Compound  Space group  Case  Method  Result
PtCo2Si2  -  thin film exposing the (100) face, approximately 13 Å thick, indexed in the ordered unit cell, with Ni on the outermost Co sites  HISS  E_vac − EF 5.30 eV
Li4HF3  Pm-3m  -  DFT-HSE06  theoretical largest gap near EF 8.648 eV; theoretical energy of the lowest unoccupied state relative to the highest occupied state 8.648 eV